| Compound | Space group | System | Method | Shortest Cl-Si distance [Å] | Shortest Cl-Ta distance [Å] | Distance of Cl from the nearest ideal Si site (a vacated one) [Å] |
|---|---|---|---|---|---|---|
| tantalum disilicide (TaSi$_{2}$) | P6$_{2}$22 | interstitial chlorine atom ($\mathrm{Cl_{i}}$), most stable site, Cl next to 6 Si and 2 Ta, host Si displaced off the lattice sites | r2SCAN meta-GGA | 2.20 | 2.42 | 1.28 |